Computed values

According to a collision-limit estimate on PBE0-D3(BJ), the gas-phase reaction [Sc(NMe2)3]2 → 2 Sc(NMe2)3 (remark: not checked against measurements) has a log10(k∞,max/s⁻¹) at 200 °C of -8.0, a log10(k∞,max/s⁻¹) at 300 °C of -3.2 and a log10(k∞,max/s⁻¹) at 400 °C of 0.1.
According to r²SCAN+rVV10, H2 on clean CoSi2(111) with a Si-Co-Si trilayer termination (coverage 0.91 per nm², reacted: split into 2 × H (on Co and Si), 1 H-H bond opened) (remark: not checked against measurements; other products may be lower) has an adsorption energy with surface reaction, referenced to the gas-phase molecule (exothermic negative) of -0.82 eV.
At the r²SCAN+rVV10 level, the band of the bend of CH bonded to three C (2 modes per cell) at the reacting site before the step C-H* + HfCl4 → C-HfCl3* + HCl on diamond(111), with one H on each top C atom (0.9 nm² cell) (remark: not checked against measurements) shows an absolute IR intensity A per cell (E-field perpendicular to the surface) of 0.0 km/mol.
According to r2SCAN, a Zn atom (bonded to 5 O; 2.60 Å from the defect) at interstitial H (charge +1; as a hydroxyl; nearest metals Zn at 2.5 Å, Zn at 2.6 Å, In at 2.7 Å, Zn at 2.9 Å and Zn at 3.0 Å) in melt-quenched amorphous InGaZnO4 (quench rate 3 K/ps) (remark: not checked against measurements; a learned potential made the glass; without the cell's charged background, about 0.2 eV higher per unit of positive charge; with the core hole its sign may differ) has an initial-state Zn 1s core-level shift (CLS) from the mean Zn binding energy in the defect-free film of 0.10 eV and an initial-state Zn 1s core-level shift (CLS) from the same atom's binding energy in the pristine structure of 0.19 eV.